DFT results

Crystal & System & Method & Remark & Result \\
\hline
monoclinic ZrO$_{2}$(-111) hydroxylated to 4.5 bridged OH groups/nm² & Br atom (bonded to Hf; one of 2 alike) of intact adsorbed HfBr4, adsorbed at an areal density of 0.75/nm² & r2SCAN+rVV10 & a bond of the surface opens & d(Br–Hf) 2.54 Å; height along the surface normal, measured from the adsorbate-free slab's topmost heavy atom 3.8 Å \\
TiN(111), with a full layer of NH in the places of the next N & Br atom (bonded to Hf; accepting an H bond from N; one of 4 alike) of intact adsorbed HfBr4, coverage 1.08 per nm² & r2SCAN+rVV10 & an idealized termination & d(Br–Hf) 2.64 Å; acceptor···H separation in the H bond accepted from N–H 2.21 Å; height along the surface normal, measured from the adsorbate-free slab's topmost heavy atom 2.9 Å \\